DFT results

With PBEsol, we obtain for the (110) surface of Pt5Ag (P4/mmm) (7.8 Å film) a WF of 5.5 eV. Calculations on a (11-20) film of AuSnAs (about 8 Å thick (on the ordered crystal's own axes), with Hg for the outermost Au) with PBEsol yield a WF of 4.2 eV. Calculations on a neutral Mo-on-S antisite (next to 2 Mo and 1 Ti) in a sheet of TiMoReS6 (27-atom cell) with optB88-vdW (remark: doubtful) yield a WF of 5.1 eV. With PBEsol, we obtain for the (111) surface of CaTl3 (Pm-3m) (5.5 Å film) (remark: doubtful) a WF of 3.7 eV. Calculations on the (110) surface of CaLaPdAu (F-43m) (12.7 Å film) with r2SCAN+SOC yield a WF of 2.7 eV. With HSEsol, we obtain for the (0 0 1) facet of tetragonal CuPdSn (I4/mmm, no. 139) (film thickness 13.5 Å) a WF of 4.7 eV. Calculations on Te-site Br (Br_Te) (site 3 of 4) in a sheet of ordered HfSe1.2Te0.8 (site fraction 1/8) with LDA yield a WF of 5.0 eV. Calculations on the (100) surface of NbAu (Cmme) (7.2 Å film) with PBEsol yield a WF of 4.5 eV. With HSE12s+SOC, we obtain for the (0 0 1) facet of monoclinic Nb6Ti2Zr (C2/m, no. 12) (film thickness 14.0 Å) a WF of 4.5 eV. Calculations on the (1 0 0) facet of monoclinic Au3Pd4Ta2 (C2/m, no. 12) (film thickness 8.4 Å) with r2SCAN+SOC yield a WF of 4.1 eV. With r2SCAN+rVV10, we obtain for the (100) surface of MnFe2Ni3 (C2/m) (7.4 Å film) a WF of 4.2 eV. With r2SCAN+rVV10, we obtain for the (010) surface of LaNi2Zn5 (Immm) (3.6 Å film) a WF of 3.7 eV.